CdCaBaPAs in Cmc21, (010) slab, film 8.6 angstroms in thickness by HSE06 -> calculated bandgap energy 1.1 eV
K2CuO2, (110) film, about 11 Å thick (on the ordered crystal's own axes) by HSE06 (remark: doubtful) -> calculated bandgap energy 1.7 eV
Ca3Pt4Ga2 in C2/m, (010) surface, 4.2 Å film by PBEsol -> calculated bandgap energy 0.0 eV
ordered WSe0.5Te1.5 in Cm, nanosheet, 3L by HSEsol -> calculated bandgap energy 1.1 eV
Mg3ZnO4 in Cm by HSE06 -> calculated bandgap energy 4.3 eV
TiZr5C6 in C2/m by r2SCAN -> calculated bandgap energy 0.0 eV
Zr5S2 in C2/c, (001) slab, film 12.7 angstroms in thickness by HSE06 -> calculated bandgap energy 0.0 eV
Zn6S5Se in C2 by TM -> calculated bandgap energy 2.0 eV